Relaxed structures from a DFT study of a P vacancy near the interface of HfO2 on In-terminated InP(001)

They can include metastable forms and reference structures, such as a clean host or a free molecule. Learned potentials proposed many of the starting structures, and made any amorphous part.

A periodic cell (H2Hf40In48O91P39, charge -1), relaxed in r2SCAN:
220
Lattice="11.8136 0 0 0 11.8136 0 -0.8021 0.7051 27.9106" pbc="T T T"
In 9.014 5.693 0.232
In 4.798 9.079 0.22
O 1.43 1.47 0.258
In 11.766 8.913 0.334
In 11.654 3.249 0.575
In 8.839 0.213 0.713
H 9.99 10.628 0.865
In 2.777 0.121 1.235
P 7.005 4.697 1.583
P 1.504 4.929 1.604
P 6.913 10.442 1.554
P 10.098 7.513 1.656
P 4.403 1.903 1.867
P 10.164 1.871 2.12
P 1.319 10.161 2.137
In 8.492 9.05 3.027
In 5.773 0.152 3.239
In 2.764 3.362 3.21
In 11.663 6.132 3.187
In 5.37 6.398 3.229
In 8.456 3.343 3.297
In 3.194 8.551 3.267
In 11.605 0.108 3.361
P 1.325 1.717 4.651
P 10.11 4.704 4.701
P 7.165 7.571 4.67
P 10.004 10.439 4.654
P 4.227 10.504 4.695
P 7.163 1.677 4.751
P 4.239 4.674 4.787
P 1.289 7.546 4.75
In 2.735 0.183 6.144
In 11.562 3.125 6.118
In 11.564 9.039 6.13
In 8.644 0.156 6.173
In 5.66 3.128 6.206
In 8.627 6.138 6.191
In 5.715 9.053 6.176
In 2.691 6.067 6.252
P 1.208 10.542 7.629
P 10.122 1.628 7.652
P 4.167 1.669 7.672
P 1.181 4.59 7.669
P 7.136 4.629 7.673
P 4.188 7.589 7.678
P 10.104 7.595 7.672
P 7.183 10.502 7.683
In 2.668 3.146 9.126
In 8.614 3.107 9.097
In 11.547 6.095 9.136
In 2.659 9.045 9.121
In 5.664 11.984 9.072
In 5.63 6.091 9.16
In 8.636 9.021 9.178
In -0.252 11.963 9.18
P 4.167 10.548 10.546
P 7.133 1.609 10.577
P 1.2 1.7 10.631
P 10.069 4.593 10.577
P 4.071 4.659 10.646
P 7.14 7.54 10.643
P 1.173 7.583 10.643
P 10.136 10.428 10.703
In 5.569 3.079 11.948
In 5.621 9.07 12.009
In 2.712 12.027 12.013
In -0.217 3.249 12.106
In 8.597 5.998 12.098
In 8.583 11.901 12.059
In 2.558 6.12 12.198
In -0.296 8.901 12.302
P 10.036 1.69 13.426
P 7.011 4.506 13.443
P 4.135 7.701 13.538
P 1.339 10.534 13.512
P 4.187 1.643 13.579
P 7.061 10.483 13.569
P 10.001 7.323 13.733
P 0.98 4.779 13.756
In 2.845 3.426 14.723
In 11.38 11.862 14.695
In 8.335 2.881 14.844
In 5.628 6.108 14.794
In 8.409 8.869 14.993
In 2.983 9.367 15.081
In 5.783 12.097 15.064
O 10.18 10.193 15.166
O 3.986 5.065 15.603
In 10.983 6 15.787
O 7.23 1.485 15.933
O 9.487 4.309 15.897
O 7.098 7.147 15.892
O 4.475 10.624 16.012
H 2.142 8.919 16.513
O -0.427 7.938 16.727
O 2.483 3.069 16.777
O -0.215 11.834 16.762
O 0.909 5.64 17.13
Hf 10.688 9.866 17.051
O 8.603 9.051 17.153
Hf 3.084 5.094 17.419
O 5.043 1.162 17.594
O 6.962 3.625 17.692
Hf 8.89 4.093 17.794
O 2.968 7.097 17.838
O 6.799 11.244 17.78
O 9.084 2.053 17.914
O 10.214 5.768 17.93
Hf 7.163 7.395 17.875
O -0.06 2.829 17.968
Hf 4.817 10.863 17.95
Hf 7.081 1.522 18.151
Hf 3.364 2.011 18.223
Hf 0.95 7.546 18.22
O 5.794 8.808 18.247
O 4.359 3.858 18.342
O 0.566 9.545 18.322
O 9.735 11.131 18.335
Hf 10.903 1.09 18.381
O 5.447 6.315 18.382
O 2.902 11.78 18.393
Hf 0.028 4.557 18.814
O 7.807 5.597 18.957
Hf 8.079 10.177 19.023
O 2.003 4.85 19.208
Hf 4.214 7.667 19.412
O 8.47 7.977 19.395
Hf 5.942 4.559 19.46
O 3.953 9.77 19.514
O 9.887 4.148 19.613
O 0.422 11.903 19.606
Hf 1.837 10.442 19.66
O 6.279 2.584 19.843
O -0.244 6.854 19.874
O 2.113 8.18 19.929
O 7.703 12.267 19.898
Hf 9.48 6.328 20.021
O 3.051 2.469 20.134
O 10.367 1.498 20.512
O 4.113 5.577 20.518
O 6.76 9.813 20.611
O 9.457 10.103 20.611
O 4.978 12.104 20.634
O 0.27 4.063 20.802
Hf 2.281 4.298 21.167
Hf 10.896 11.457 21.227
O 0.498 9.886 21.309
Hf 6.743 1.398 21.414
O 4.815 7.979 21.366
Hf 4.936 10.219 21.409
Hf 10.207 3.289 21.495
O 6.448 4.978 21.498
O 2.793 11.094 21.458
Hf 3.364 1.254 21.741
O 9.269 5.218 21.739
Hf 0.946 7.786 21.698
O 8.219 2.734 22.064
Hf 8.158 9.9 22.125
O 1.944 2.66 22.288
O 1.786 5.979 22.336
Hf 4.953 6.116 22.342
O 4.989 2.091 22.509
O 8.142 7.977 22.499
O 6.672 11.409 22.599
O 0.378 12.24 22.578
O 9.621 11.232 22.832
O -0.506 7.728 22.924
O 2.28 8.764 22.927
O 3.857 4.498 23.118
Hf 7.824 4.611 23.177
Hf 1.581 10.671 23.23
O 11.131 3.366 23.3
O 4.57 10.196 23.379
O 2.693 0.736 23.708
Hf 0.71 2.012 23.846
O 6.461 6.048 23.851
O 3.971 6.79 24.119
O 7.979 9.856 24.25
O 6.55 3.247 24.305
O 9.014 5.972 24.307
O -0.121 10.043 24.272
Hf 4.628 2.999 24.409
Hf 2.12 5.684 24.416
Hf 7.977 7.768 24.491
Hf 6.181 10.874 24.626
O 8.911 3.461 24.67
O 1.872 3.64 24.668
O 5.921 8.474 24.749
Hf 3.682 8.817 24.74
O 10.767 0.959 24.771
O 0.086 5.938 24.824
Hf 9.821 10.826 24.818
O 5.22 0.915 24.93
Hf -0.188 8.074 24.911
O 2.378 10.375 25.087
O 1.891 7.64 25.212
Hf 10.324 4.742 25.255
O 7.9 11.991 25.327
O 9.725 8.598 25.367
Hf 7.76 2.119 25.652
Hf 5.441 6.53 25.699
Hf 3.366 12.095 25.734
O 1.308 1.323 25.79
O 5.003 4.592 25.963
O 4.715 10.423 26.028
O 3.643 2.417 26.271
O -0.285 3.42 26.3
O 7.273 6.921 26.383
O 2.251 5.254 26.604
O 4.092 7.719 26.635
Hf -0.648 1.196 26.68
Hf 1.801 3.284 26.66
O 10.638 11.072 26.758
O 9.311 1.895 26.997
O 0.158 8.248 27.045
O 9.671 5.198 27.164
O 6.71 2.308 27.337
In 1.999 7.251 27.433
O 3.053 11.712 27.658
In 5.128 3.549 27.861

A periodic cell (H2Hf40In48O91P39, charge +2, net moment 1 μB), relaxed in r2SCAN:
220
Lattice="11.8136 0 0 0 11.8136 0 -0.8021 0.7051 27.9106" pbc="T T T"
O 1.452 1.48 0.244
In 9.113 5.645 0.167
In 11.651 8.844 0.242
In 5.144 9.14 0.151
In 11.669 3.227 0.497
In 8.861 0.217 0.628
H 9.865 10.543 0.724
In 2.808 0.112 1.171
P 7.208 4.47 1.52
P 1.495 4.923 1.572
P 6.947 10.471 1.611
P 10.073 7.48 1.651
P 4.408 1.888 1.859
P 1.104 10.338 1.988
P 10.189 1.847 2.054
In 8.541 9.059 3.037
In 11.642 6.097 3.148
In 2.749 3.348 3.168
In 5.757 0.188 3.251
In 6.015 5.828 3.299
In 11.557 0.214 3.413
In 8.576 3.219 3.369
In 2.537 9.192 3.655
P 1.338 1.754 4.673
P 4.245 4.702 4.712
P 10.132 4.705 4.723
P 7.178 7.593 4.657
P 10.009 10.459 4.667
P 7.159 1.655 4.785
P 1.197 7.473 4.824
P 4.255 10.586 4.799
In 2.708 0.268 6.249
In 11.58 3.144 6.172
In 5.664 3.15 6.221
In 8.642 6.13 6.229
In 5.683 9.003 6.234
In 11.503 9.062 6.215
In 8.638 11.958 6.225
In 2.761 6.092 6.289
P 1.199 10.555 7.649
P 10.125 1.634 7.659
P 4.183 1.722 7.706
P 1.22 4.619 7.665
P 7.134 4.64 7.678
P 4.188 7.593 7.734
P 10.081 7.593 7.71
P 7.168 10.48 7.683
In 8.618 3.11 9.118
In 5.671 11.99 9.092
In 2.669 3.178 9.178
In -0.248 6.101 9.163
In 5.646 6.084 9.215
In 8.618 9.029 9.228
In 2.642 9.068 9.173
In -0.263 11.978 9.22
P 7.139 1.614 10.579
P 1.199 1.713 10.64
P 10.075 4.6 10.575
P 4.167 10.566 10.554
P 4.078 4.675 10.678
P 7.138 7.544 10.672
P 1.168 7.595 10.662
P 10.132 10.435 10.717
In 5.578 3.081 11.969
In 5.615 9.085 12.032
In 2.709 12.04 12.033
In -0.219 3.259 12.124
In 8.609 5.999 12.119
In 8.585 11.912 12.082
In 2.557 6.139 12.229
In -0.302 8.912 12.335
P 10.037 1.7 13.435
P 7.02 4.511 13.451
P 4.135 7.713 13.549
P 1.337 10.544 13.521
P 4.19 1.649 13.582
P 7.062 10.493 13.577
P 10.001 7.33 13.745
P 0.977 4.79 13.762
In 2.845 3.433 14.717
In 11.376 11.869 14.705
In 5.632 6.115 14.798
In 8.341 2.89 14.858
In 8.405 8.875 15.004
In 2.977 9.373 15.092
In 5.783 12.106 15.07
O 10.178 10.196 15.173
O 3.987 5.074 15.598
In 10.98 6.004 15.795
O 7.233 1.491 15.941
O 9.49 4.323 15.915
O 7.1 7.153 15.899
O 4.476 10.629 16.009
H 2.137 8.923 16.524
O -0.434 7.939 16.738
O 2.483 3.076 16.77
O -0.221 11.838 16.771
O 0.902 5.644 17.136
Hf 10.686 9.867 17.057
O 8.602 9.059 17.166
Hf 3.08 5.097 17.406
O 5.043 1.162 17.591
O 6.959 3.628 17.703
Hf 8.887 4.096 17.808
O 2.969 7.098 17.845
O 6.8 11.245 17.787
O 9.085 2.056 17.922
Hf 7.159 7.393 17.882
Hf 4.82 10.86 17.943
O -0.052 2.831 17.979
O 10.212 5.774 17.963
Hf 7.081 1.524 18.145
Hf 3.364 2.014 18.21
Hf 0.951 7.55 18.219
O 5.788 8.806 18.249
O 4.355 3.865 18.343
O 0.566 9.548 18.329
Hf 10.904 1.095 18.38
O 5.445 6.316 18.398
O 9.746 11.127 18.363
O 2.905 11.782 18.4
Hf 0.027 4.558 18.82
O 7.803 5.593 18.974
Hf 8.083 10.175 19.019
O 2.002 4.856 19.206
Hf 4.213 7.67 19.411
O 8.466 7.974 19.405
Hf 5.937 4.557 19.46
O 3.959 9.775 19.522
O 9.885 4.14 19.632
Hf 1.839 10.45 19.649
O 0.42 11.906 19.62
O 6.274 2.585 19.853
O -0.235 6.868 19.895
O 2.116 8.187 19.937
O 7.71 12.265 19.904
Hf 9.479 6.331 20.022
O 3.052 2.47 20.129
O 10.36 1.503 20.532
O 4.114 5.565 20.547
O 6.758 9.807 20.616
O 9.458 10.078 20.625
O 4.982 12.107 20.655
O 0.272 4.065 20.815
Hf 2.287 4.295 21.142
Hf 10.884 11.453 21.215
O 0.501 9.883 21.328
Hf 6.755 1.392 21.4
O 4.806 7.979 21.385
Hf 4.933 10.214 21.405
Hf 10.206 3.294 21.497
O 6.447 5.005 21.529
O 2.794 11.09 21.465
Hf 3.366 1.251 21.722
Hf 0.932 7.785 21.669
O 9.269 5.219 21.76
O 8.207 2.745 22.07
Hf 8.153 9.869 22.12
O 1.954 2.661 22.289
O 1.799 5.987 22.329
Hf 4.958 6.133 22.356
O 4.977 2.106 22.517
O 8.094 7.948 22.526
O 6.677 11.395 22.606
O 0.374 12.24 22.575
O 9.61 11.219 22.833
O -0.526 7.714 22.909
O 2.272 8.751 22.949
O 3.854 4.527 23.154
Hf 7.806 4.623 23.166
Hf 1.573 10.667 23.209
O -0.657 3.401 23.338
O 4.567 10.182 23.389
O 2.698 0.733 23.713
Hf 0.732 2.002 23.831
O 6.445 6.052 23.924
O 3.974 6.794 24.192
O 6.523 3.259 24.329
O 9.017 5.966 24.334
O 7.98 9.827 24.263
O -0.124 10.026 24.268
Hf 4.61 2.982 24.38
Hf 2.145 5.657 24.36
Hf 7.962 7.743 24.511
O 8.904 3.437 24.617
Hf 6.198 10.871 24.598
O 1.932 3.603 24.666
Hf 3.655 8.829 24.725
O 10.783 0.95 24.757
O 0.122 5.917 24.795
O 5.885 8.474 24.828
Hf 9.821 10.81 24.796
O 5.203 0.898 24.921
Hf -0.192 8.053 24.864
Hf 10.376 4.684 25.131
O 2.372 10.374 25.086
O 1.888 7.612 25.22
O 7.91 11.99 25.303
O 9.738 8.579 25.398
Hf 7.767 2.116 25.606
Hf 3.358 12.08 25.72
O 1.336 1.292 25.801
Hf 5.407 6.553 25.76
O 5.011 4.614 26.029
O 4.739 10.434 26.033
O 3.666 2.379 26.322
O -0.261 3.401 26.268
O 7.238 6.937 26.437
Hf 1.813 3.26 26.647
O 2.29 5.21 26.6
Hf -0.637 1.183 26.652
O 10.641 11.066 26.749
O 3.999 7.83 26.823
O 9.331 1.909 26.966
O 9.722 5.164 27.095
O 0.188 8.238 27.059
O 6.729 2.246 27.324
In 1.915 7.118 27.371
O 3.069 11.555 27.681
In 5.103 3.432 27.803

A periodic cell (H2Hf40In48O91P39, charge -2, net moment 1 μB), relaxed in r2SCAN:
220
Lattice="11.8136 0 0 0 11.8136 0 -0.8021 0.7051 27.9106" pbc="T T T"
O 1.321 1.604 0.235
In 9.129 5.514 0.173
In 11.713 8.788 0.28
In 5.342 8.925 0.265
H 9.609 10.538 0.289
In 8.735 0.193 0.686
In 11.594 3.143 0.788
In 2.796 0.032 1.119
P 7.071 4.616 1.428
P 9.977 7.513 1.617
P 1.325 4.918 1.705
P 4.254 1.94 1.793
P 6.878 10.615 1.765
P 1.144 10.264 2.044
P 10.033 1.75 2.171
In 4.95 7.098 2.748
In 8.416 9.088 3.103
In 8.339 3.32 3.247
In 11.5 6.169 3.22
In 5.581 0.284 3.329
In 2.689 3.421 3.25
In 11.548 0.145 3.438
In 2.769 8.827 3.507
P 6.908 7.612 4.546
P 4.225 4.956 4.555
P 1.221 1.799 4.706
P 9.926 4.734 4.696
P 9.916 10.498 4.715
P 7.003 1.791 4.799
P 4.045 10.668 4.822
P 1.018 7.591 4.876
In 11.426 3.213 6.128
In 5.483 3.359 6.118
In 8.397 6.204 6.112
In 5.59 9.12 6.148
In 8.507 0.243 6.172
In 2.63 6.115 6.171
In 2.591 0.329 6.272
In 11.379 9.112 6.266
P 1.096 4.675 7.642
P 10.005 1.695 7.664
P 4.082 1.844 7.681
P 6.996 4.714 7.689
P 9.892 7.61 7.683
P 4.073 7.651 7.668
P 1.087 10.613 7.703
P 7.061 10.568 7.675
In 5.562 0.277 9.044
In 2.552 3.249 9.149
In 8.495 3.183 9.09
In 11.433 6.156 9.108
In 2.567 9.1 9.139
In 5.509 6.175 9.178
In 8.495 9.086 9.194
In 11.439 12.044 9.22
P 4.094 10.621 10.535
P 7.043 1.669 10.586
P 9.983 4.644 10.575
P 1.072 7.626 10.643
P 1.113 1.77 10.653
P 3.972 4.73 10.684
P 7.03 7.6 10.673
P 10.029 10.474 10.715
In 5.485 3.138 11.963
In 5.535 9.149 12.03
In 2.64 12.084 12.014
In -0.314 3.304 12.124
In 8.529 6.065 12.099
In 8.489 11.952 12.071
In 2.462 6.186 12.225
In 11.434 8.953 12.307
P 9.97 1.716 13.436
P 6.954 4.556 13.443
P 1.288 10.572 13.512
P 4.127 1.676 13.597
P 4.061 7.754 13.551
P 6.997 10.527 13.6
P 9.96 7.352 13.74
P 0.913 4.806 13.791
In 11.335 11.899 14.707
In 8.276 2.93 14.843
In 2.791 3.455 14.754
In 5.582 6.169 14.791
In 8.383 8.909 14.996
In 2.934 9.418 15.104
In 5.725 12.141 15.107
O 10.173 10.206 15.173
O 3.97 5.078 15.596
In 11.02 5.998 15.781
O 7.228 1.494 15.929
O 9.488 4.316 15.879
O 7.074 7.187 15.875
O 4.462 10.621 16.045
H 2.117 8.949 16.539
O -0.377 7.928 16.715
O 2.516 3.069 16.809
O -0.165 11.811 16.763
Hf 10.729 9.85 17.044
O 0.976 5.633 17.144
O 8.633 9.027 17.149
Hf 3.152 5.099 17.452
O 5.072 1.143 17.581
O 7.019 3.608 17.688
Hf 8.951 4.069 17.787
O 3.014 7.107 17.842
O 6.831 11.223 17.776
O 9.126 2.025 17.912
O 10.276 5.74 17.905
Hf 7.211 7.382 17.866
O -0.038 2.805 17.96
Hf 4.85 10.846 17.98
Hf 7.122 1.503 18.147
Hf 3.406 1.999 18.244
Hf 0.992 7.53 18.229
O 4.419 3.827 18.341
O 5.485 6.284 18.339
O 5.85 8.787 18.276
O 0.593 9.523 18.35
O 9.765 11.115 18.304
Hf 10.944 1.059 18.397
O 2.947 11.766 18.431
Hf 0.093 4.536 18.808
O 7.865 5.584 18.939
Hf 8.122 10.163 19.027
O 2.069 4.822 19.222
Hf 6.006 4.539 19.445
Hf 4.271 7.635 19.423
O 8.529 7.96 19.389
O 3.994 9.741 19.531
O 9.95 4.136 19.602
O 0.476 11.871 19.616
Hf 1.885 10.404 19.69
O 6.316 2.556 19.831
O -0.196 6.811 19.869
O 2.158 8.148 19.946
O 7.743 12.242 19.883
Hf 9.533 6.306 20.028
O 3.118 2.443 20.162
O 10.422 1.457 20.511
O 4.187 5.593 20.484
O 6.827 9.78 20.622
O 9.522 10.118 20.597
O 5.024 12.065 20.634
O 0.336 4.022 20.787
Hf 2.345 4.26 21.191
O 0.568 9.858 21.339
Hf 10.99 11.438 21.271
Hf 6.781 1.367 21.405
O 4.876 7.963 21.375
Hf 5.002 10.183 21.43
Hf 10.274 3.254 21.476
O 6.518 4.942 21.467
O 2.859 11.05 21.498
O 9.329 5.179 21.729
Hf 1.032 7.743 21.735
Hf 3.4 1.216 21.776
O 8.266 2.691 22.03
Hf 8.242 9.86 22.122
O 1.991 2.625 22.314
Hf 5.034 6.075 22.33
O 1.854 5.932 22.368
O 5.039 2.032 22.529
O 8.266 7.931 22.469
O 6.75 11.377 22.59
O 0.472 12.219 22.623
O 9.711 11.163 22.849
O -0.438 7.678 22.933
O 3.945 4.46 23.026
O 2.341 8.72 22.967
O -0.568 3.312 23.229
Hf 7.89 4.551 23.17
Hf 1.662 10.644 23.286
O 4.662 10.143 23.404
O 2.763 0.708 23.778
O 6.553 6 23.827
Hf 0.801 2.012 23.946
O 4.054 6.732 24.116
O 8.057 9.795 24.249
O 6.591 3.215 24.329
O 9.126 5.886 24.301
O -0.016 9.967 24.313
Hf 4.629 2.93 24.432
Hf 2.254 5.602 24.459
Hf 8.084 7.692 24.463
O 9.007 3.385 24.566
Hf 6.275 10.849 24.616
O 2.269 3.49 24.696
O 6.023 8.383 24.721
O 10.902 0.843 24.763
O 0.205 5.839 24.789
Hf 3.775 8.745 24.772
Hf 9.913 10.74 24.83
O 5.264 0.85 24.939
Hf -0.078 7.982 24.924
O 2.502 10.31 25.125
Hf 10.461 4.609 25.202
O 1.991 7.548 25.262
O 8.005 11.974 25.267
O 9.817 8.533 25.353
Hf 7.863 2.09 25.609
Hf 5.54 6.488 25.696
O -0.006 3.154 25.816
Hf 3.462 11.994 25.85
O 4.954 4.563 25.886
O 1.485 1.131 25.991
O 4.89 10.352 26.074
O 7.4 6.82 26.341
O 3.779 2.304 26.423
O 2.213 5.153 26.648
O 4.228 7.717 26.616
Hf -0.596 1.158 26.67
Hf 1.907 3.183 26.71
O 10.672 11.027 26.776
O 9.443 2.007 26.938
O 0.184 8.17 27.042
O 9.867 5.021 27.122
O 6.765 2.217 27.275
In 2.011 7.121 27.568
In 5.203 3.494 27.824
O 3.209 11.409 27.785

A periodic cell (H2Hf40In48O91P39, charge +3), relaxed in r2SCAN:
220
Lattice="11.8136 0 0 0 11.8136 0 -0.8021 0.7051 27.9106" pbc="T T T"
In 5.021 9.234 0.058
In 9.118 5.682 0.165
In 11.802 8.727 0.208
O 1.434 1.308 0.291
In 11.664 3.254 0.518
In 8.822 0.14 0.585
H 9.899 10.553 0.887
In 2.828 11.801 1.154
P 2.343 9.311 1.282
P 7.187 4.5 1.512
P 1.508 4.919 1.583
P 6.863 10.355 1.576
P 10.136 7.497 1.651
P 4.374 1.852 1.85
P 10.094 1.88 1.986
In 8.545 9.026 2.984
In 2.785 3.362 3.149
In 5.732 0.146 3.229
In 11.655 6.088 3.172
In 8.532 3.258 3.369
In 6.072 5.78 3.376
In 11.323 0.547 3.658
In 2.601 9.074 3.712
P 10.05 10.438 4.616
P 1.398 1.778 4.703
P 4.245 4.702 4.735
P 10.129 4.695 4.731
P 7.202 7.606 4.67
P 7.148 1.63 4.755
P 4.236 10.585 4.829
P 1.144 7.48 4.888
In 5.67 3.128 6.228
In 11.585 3.178 6.217
In 8.64 11.959 6.215
In 2.718 0.24 6.305
In 2.766 6.106 6.317
In 8.65 6.127 6.25
In 5.691 9.008 6.254
In 11.499 9.077 6.276
P 10.131 1.627 7.654
P 4.186 1.724 7.722
P 1.234 4.631 7.691
P 7.135 4.629 7.675
P 4.201 7.599 7.75
P 10.067 7.599 7.733
P 7.189 10.483 7.682
P 1.195 10.559 7.689
In 8.621 3.109 9.124
In 5.686 11.994 9.1
In 2.679 3.18 9.204
In -0.249 6.113 9.185
In 5.655 6.076 9.224
In 2.651 9.064 9.2
In 8.614 9.032 9.257
In 11.545 11.987 9.251
P 7.148 1.616 10.584
P 10.077 4.6 10.575
P 4.18 10.57 10.557
P 1.202 1.718 10.652
P 4.084 4.681 10.688
P 7.134 7.544 10.682
P 1.172 7.599 10.676
P 10.133 10.438 10.732
In 5.586 3.084 11.975
In 5.615 9.086 12.046
In 2.716 12.041 12.039
In -0.216 3.266 12.134
In 8.611 5.999 12.124
In 8.588 11.916 12.097
In 2.561 6.143 12.244
In -0.3 8.917 12.353
P 10.04 1.709 13.438
P 7.024 4.515 13.453
P 1.34 10.549 13.523
P 4.195 1.653 13.579
P 4.136 7.715 13.56
P 7.064 10.495 13.581
P 10.001 7.332 13.745
P 0.979 4.797 13.765
In 2.849 3.437 14.71
In 11.379 11.877 14.704
In 5.638 6.116 14.805
In 8.348 2.9 14.863
In 8.407 8.878 15.006
In 2.975 9.377 15.097
In 5.787 12.113 15.068
O 10.182 10.201 15.165
O 3.99 5.075 15.594
In 10.972 6.011 15.798
O 7.235 1.501 15.937
O 9.489 4.335 15.92
O 7.109 7.15 15.904
O 4.476 10.636 15.999
H 2.134 8.942 16.534
O -0.434 7.948 16.728
O 2.478 3.083 16.761
O -0.222 11.849 16.769
O 0.896 5.65 17.131
Hf 10.685 9.876 17.053
O 8.603 9.067 17.164
Hf 3.073 5.099 17.398
O 5.041 1.171 17.583
O 6.952 3.641 17.701
Hf 8.879 4.11 17.813
O 2.975 7.102 17.834
O 6.798 11.254 17.775
O 9.083 2.07 17.918
Hf 7.16 7.394 17.886
Hf 4.819 10.869 17.93
O -0.049 2.842 17.985
O 10.203 5.788 17.969
Hf 7.079 1.537 18.136
Hf 3.359 2.021 18.197
Hf 0.954 7.559 18.203
O 5.786 8.81 18.238
O 4.348 3.873 18.343
O 0.558 9.555 18.326
Hf 10.902 1.107 18.374
O 5.447 6.322 18.409
O 9.744 11.138 18.358
O 2.902 11.789 18.388
Hf 0.021 4.572 18.821
O 7.798 5.598 18.993
Hf 8.081 10.184 19.004
O 1.997 4.877 19.203
Hf 4.215 7.683 19.398
O 8.467 7.981 19.403
Hf 5.928 4.564 19.47
O 3.961 9.784 19.512
O 9.882 4.149 19.634
Hf 1.836 10.462 19.636
O 0.416 11.913 19.615
O 6.278 2.595 19.853
O -0.227 6.875 19.885
O 2.121 8.197 19.921
O 7.709 12.272 19.893
Hf 9.478 6.342 20.03
O 3.03 2.476 20.113
O 10.351 1.506 20.531
O 4.123 5.545 20.568
O 6.755 9.809 20.603
O 9.455 10.079 20.611
O 4.984 12.118 20.648
O 0.267 4.078 20.819
Hf 2.283 4.306 21.13
Hf 10.876 11.452 21.199
O 0.498 9.882 21.322
Hf 6.763 1.395 21.39
O 4.802 7.98 21.38
Hf 4.93 10.225 21.384
O 2.786 11.101 21.448
Hf 10.204 3.297 21.495
O 6.448 5.018 21.557
Hf 0.933 7.787 21.64
Hf 3.363 1.261 21.699
O 9.272 5.22 21.77
O 8.207 2.751 22.082
Hf 8.155 9.85 22.103
O 1.96 2.682 22.291
O 1.819 6.003 22.32
Hf 4.962 6.151 22.367
O 4.976 2.128 22.494
O 8.086 7.925 22.512
O 6.691 11.395 22.591
O 0.361 12.234 22.563
O 9.623 11.181 22.837
O -0.548 7.685 22.852
O 2.277 8.762 22.937
O 3.848 4.551 23.195
Hf 7.816 4.63 23.172
Hf 1.56 10.668 23.197
O 11.131 3.376 23.352
O 4.555 10.205 23.365
O 2.688 0.744 23.671
Hf 0.725 1.995 23.812
O 6.449 6.063 23.954
O 3.977 6.805 24.228
O 7.974 9.815 24.238
Hf 4.644 3.01 24.341
O 6.544 3.28 24.33
Hf 2.14 5.656 24.35
O -0.116 9.996 24.272
O 9.03 5.961 24.362
Hf 7.953 7.74 24.499
Hf 6.214 10.858 24.571
O 8.906 3.418 24.655
O 1.836 3.625 24.673
Hf 3.641 8.853 24.688
O 10.787 0.91 24.772
O 0.118 5.883 24.763
Hf -0.227 8.002 24.81
O 5.869 8.492 24.818
Hf 9.83 10.78 24.796
O 5.261 0.917 24.887
O 2.367 10.404 25.089
Hf 10.37 4.665 25.158
O 1.876 7.622 25.196
O 7.918 11.953 25.326
O 9.726 8.59 25.358
Hf 7.748 2.086 25.602
Hf 3.405 12.127 25.634
O 1.332 1.313 25.782
Hf 5.405 6.587 25.784
O 4.727 10.437 25.972
O 5.078 4.659 26.088
O 3.682 2.449 26.213
O -0.279 3.404 26.385
O 7.233 7.002 26.455
Hf 1.809 3.238 26.635
O 2.321 5.192 26.595
Hf -0.646 1.15 26.669
O 10.676 11.023 26.818
O 3.95 7.923 26.918
O 9.306 1.846 26.977
O 0.038 7.963 26.976
O 9.695 5.16 27.117
O 6.713 2.207 27.333
In 1.883 7.097 27.33
O 3.338 11.855 27.611
In 5.086 3.406 27.792
